Ta$_{2}$C (Pnma, orthorhombic) / PBEsol / E$_{f}$: -0.7 eV per atom [expt.: Ta2C (P-3m1): formation enthalpy = -51 kcal/mol (298 K)]
CuBiSF$_{2}$ (Cmcm, orthorhombic), (110) face, 11.0 Å thick layer / HSE06 / CBM depth below vacuum: 3.0 eV